Within rev-vdW-DF2//r2SCAN+rVV10, HfCl4 adsorbed on amorphous HfO2 with 6.7 F per nm² (1.19 nm² cell) (remark: not checked against measurements; includes a rearrangement of the surface; one patch of a glass that a learned potential made; the slab has a lower form) is found to have an energy change on adsorption of the intact molecule (negative if bound) of -1.41 eV. MoO2Cl2 adsorbed on a full inhibitor layer of hexafluoroacetylacetone (enol) (bound by Hhfac → C5HO2F6* + ½ H2; 2.8 per nm²), less one molecule per cell, on clean TiN(100) surface (surface cell area 1.78 nm²) was studied in optB88-vdW//r2SCAN+rVV10 (remark: not checked against measurements; its electronic state is in doubt), where its energy change on adsorption of the intact molecule (negative if bound) equals -2.57 eV.